First-principles data

We ran r2SCAN meta-GGA on trigonal Mn₂CoAs₃ in P3̄m1, trigonal and found that its largest atom-resolved magnetic moment is 3.76 μB, its spontaneous magnetization is 0.96 T, its spin polarization ratio at the Fermi energy (absolute value) is 36 % and its min(E_non-FM) − EFM is 35 meV per magnetic atom. When monoclinic CuTa₁₆Mo₇O₄₈ in C2/m, monoclinic is calculated with r2SCAN+U (remark: the magnetic order is undecided), the largest atom-resolved magnetic moment is 1.83 μB, the spontaneous magnetization is 0.00 T and the min(E_non-FM) − EFM is -12 meV per magnetic atom. When EuIn16Ga18GeAs36 in Pm is calculated with r2SCAN+rVV10 (remark: the magnetic order is undecided), the largest atom-resolved magnetic moment is 6.69 μB, the spontaneous magnetization is 0.04 T and the min(E_non-FM) − EFM is 0.0 meV per magnetic atom. We ran r2SCANh on Fe2VAl in P4/mmm and found that its largest atom-resolved magnetic moment is 2.85 μB and its spontaneous magnetization is 0.25 T.